Crystal & Symmetry & Case & Functional & Result \\
\hline
InGa3Al2N6 & P3m1 & -1.5% biaxial strain in the (0001) plane & DFT-PBEsol & CBM effective mass 0.21 m_0 \\
Sn3CuAu2 & C2/m & - & DFT-PBE & minimum distance from Au to its nearest neighbors 2.650 angstrom; longest Au–X distance (X = first-shell neighbor) 2.987 angstrom \\
Cu2TiCo & Pmmm & keeping the CoNiCu2 lattice & DFT-PBEsol & density of electronic states g(E) within roughly 0.2 eV on either side of the Fermi level 0.675 states/eV per atom; mean carrier speed at the Fermi energy 3.031 10⁵ m/s; spin polarization ratio near the Fermi energy -19.11 %; maximum site-projected spin moment 0.318 μ_B \\
Hf2FeNaF11 & C2/m & - & PBE+U & ΔHf -3.76 eV/atom \\